{"compound": "SiSSe", "space_group": "P222₁, no. 17", "method": "r2SCAN+D3(BJ)", "energy difference ΔE with respect to the Pmm2 ordered configuration [meV/atom]": -13.95}
{"compound": "Pt₂FeCr", "space_group": "Pmmn, no. 59", "method": "PET-OMat-S (machine-learned potential)", "energy difference ΔE with respect to the Pmm2 ordered configuration [meV/atom]": -26.69}
{"compound": "ordered TiS₀.₅Se₁.₅", "space_group": "P2₁/m, no. 11", "method": "HSE06", "remark": "doubtful: it includes the strain energy of another functional's geometry", "energy difference ΔE with respect to the Pmm2 ordered configuration [meV/atom]": -5.312}
{"compound": "Cd₂SnCaO₄", "space_group": "P1, no. 1", "method": "r²SCAN", "remark": "doubtful: it includes the strain energy of another functional's geometry", "energy difference ΔE with respect to the Pmm2 ordered configuration [meV/atom]": -20.74}
{"compound": "ordered In₀.₂₅Al₀.₇₅As", "space_group": "Amm2, no. 38", "method": "GFN1-xTB (tight binding)", "energy difference ΔE with respect to the Pmm2 ordered configuration [meV/atom]": 10.16}
{"compound": "SnPbTe₂", "space_group": "P4/mmm, no. 123", "method": "LDA", "remark": "doubtful: it includes the strain energy of another functional's geometry", "energy difference ΔE with respect to the Pmm2 ordered configuration [meV/atom]": 0.523}
{"compound": "Fe₃MnB₄", "space_group": "Cm, no. 8", "method": "RPA@PBEsol", "remark": "doubtful: it includes the strain energy of another functional's geometry", "energy difference ΔE with respect to the Pmm2 ordered configuration [meV/atom]": 6.806}
{"compound": "BiIn₃Cu₄", "space_group": "C2/m, no. 12", "method": "HSE12", "remark": "doubtful: it includes the strain energy of another functional's geometry", "energy difference ΔE with respect to the Pmm2 ordered configuration [meV/atom]": 4.332}
{"compound": "ordered InAs₀.₂₅Sb₀.₇₅", "space_group": "Fmm2, no. 42", "method": "r²SCAN", "energy difference ΔE with respect to the Pmm2 ordered configuration [meV/atom]": -2.025}
{"compound": "Al₄Ni₂CoIr", "space_group": "Fmmm, no. 69", "method": "rMS-RPBEl", "remark": "doubtful: it includes the strain energy of another functional's geometry", "energy difference ΔE with respect to the Pmm2 ordered configuration [meV/atom]": 4.036}
{"compound": "In₂Al₂NPAs₂", "space_group": "Aem2, no. 39", "method": "r²SCAN", "energy difference ΔE with respect to the Pmm2 ordered configuration [meV/atom]": -44.90}
{"compound": "ordered HgGeSe₀.₅S₀.₅", "space_group": "P2₁/m, no. 11", "method": "HSE06", "remark": "doubtful: it includes the strain energy of another functional's geometry", "energy difference ΔE with respect to the Pmm2 ordered configuration [meV/atom]": -2.028}
{"compound": "GaIn₂BP₄", "space_group": "Aem2, no. 39", "method": "PET-OMat-S+D3(BJ) (machine-learned potential)", "energy difference ΔE with respect to the Pmm2 ordered configuration [meV/atom]": -31.97}
{"compound": "ordered Mg₀.₂₅Zn₀.₂₅Hg₀.₅Se₀.₂₅Te₀.₇₅", "space_group": "Aem2, no. 39", "method": "SCAN0", "remark": "doubtful: it includes the strain energy of another functional's geometry", "energy difference ΔE with respect to the Pmm2 ordered configuration [meV/atom]": -10.38}
{"compound": "ordered CdS₀.₂₅Se₀.₂₅Te₀.₅", "space_group": "Fmm2, no. 42", "method": "PET-OMat-S (machine-learned potential)", "energy difference ΔE with respect to the Pmm2 ordered configuration [meV/atom]": -0.837}